Calculated properties

formula; space group; case; functional; remark; result
rhombohedral Li₃SrMnN₃; R-3; T/K = 600; r²SCAN; -; "lattice thermal conductivity (κ_l) along [100] 2.5 W m⁻¹ K⁻¹; lattice thermal conductivity along the b axis 2.5 W m⁻¹ K⁻¹; lattice thermal conductivity along [001] 1.9 W m⁻¹ K⁻¹"
rhombohedral BiCuP₂Se₆; R-3; T/K = 300; r2SCAN+rVV10; -; "lattice component of thermal conductivity (κ_l) 0.98 W m⁻¹ K⁻¹; isotopically pure lattice thermal conductivity 0.99 W m⁻¹ K⁻¹; lattice thermal conductivity at a crystallite size of 100 nm 0.75 W m⁻¹ K⁻¹; thermal diffusivity α (lattice only) 0.65 mm²/s; C_V/V 1.52 MJ/(m³ K); heat-capacity-weighted relative anharmonic linewidth (% of phonon frequency) 2.5"
Ba5Sm8Mn4O21; I4/m; at 600 K; r2SCAN+U; -; "lattice component of thermal conductivity (κ_l) 1.4 W m⁻¹ K⁻¹; isotopically pure lattice thermal conductivity 1.4 W m⁻¹ K⁻¹; lattice thermal conductivity at a crystallite size of 100 nm 1.3 W m⁻¹ K⁻¹; thermal diffusivity α (lattice only) 0.53 mm²/s; C_V/V 2.60 MJ/(m³ K); heat-capacity-weighted relative anharmonic linewidth (% of phonon frequency) 7.8"
YTiSbO6; P312; at 300 K; r²SCAN; -; "lattice thermal conductivity (κ_l) along [100] 9.4 W m⁻¹ K⁻¹; lattice thermal conductivity along the b axis 9.4 W m⁻¹ K⁻¹; lattice thermal conductivity along [001] 7.4 W m⁻¹ K⁻¹"
defect chalcopyrite HgGa₂Se₄; -; T/K = 600; r2SCAN+rVV10; -; "lattice component of thermal conductivity (κ_l) 1.0 W m⁻¹ K⁻¹; isotopically pure lattice thermal conductivity 1.0 W m⁻¹ K⁻¹; lattice thermal conductivity at a crystallite size of 100 nm 0.68 W m⁻¹ K⁻¹; thermal diffusivity α (lattice only) 0.62 mm²/s; C_V/V 1.60 MJ/(m³ K); heat-capacity-weighted relative anharmonic linewidth (% of phonon frequency) 4.1"
beta-Mn₃Al₉Si; -; T/K = 300; r²SCAN; "metallic, and in good metals electrons carry most of the heat; the lattice part leaves out scattering by electrons, so may be too high"; "lattice component of thermal conductivity (κ_l) 7.3 W m⁻¹ K⁻¹; isotopically pure lattice thermal conductivity 7.3 W m⁻¹ K⁻¹; lattice thermal conductivity at a crystallite size of 100 nm 5.3 W m⁻¹ K⁻¹; thermal diffusivity α (lattice only) 2.9 mm²/s; C_V/V 2.54 MJ/(m³ K); heat-capacity-weighted relative anharmonic linewidth (% of phonon frequency) 0.72"
monoclinic SrPd(PO₄)₂; C2/c; T/K = 600; r²SCAN; -; "lattice component of thermal conductivity (κ_l) 1.9 W m⁻¹ K⁻¹; isotopically pure lattice thermal conductivity 1.9 W m⁻¹ K⁻¹; lattice thermal conductivity at a crystallite size of 100 nm 1.7 W m⁻¹ K⁻¹; thermal diffusivity α (lattice only) 0.67 mm²/s; C_V/V 2.84 MJ/(m³ K); heat-capacity-weighted relative anharmonic linewidth (% of phonon frequency) 4.8"
RbLaS2; R-3m; at 600 K; r2SCAN+rVV10; -; "lattice component of thermal conductivity (κ_l) 1.6 W m⁻¹ K⁻¹; isotopically pure lattice thermal conductivity 1.6 W m⁻¹ K⁻¹; lattice thermal conductivity at a crystallite size of 100 nm 1.4 W m⁻¹ K⁻¹; thermal diffusivity α (lattice only) 1.2 mm²/s; C_V/V 1.35 MJ/(m³ K); heat-capacity-weighted relative anharmonic linewidth (% of phonon frequency) 4.9"